Simulation summary

Calculations on HgZnS2 in P3m1, trigonal (at 2 GPa) with DFT-r2SCAN yield a hole mass (harmonic mean over directions) of 0.322 m_e.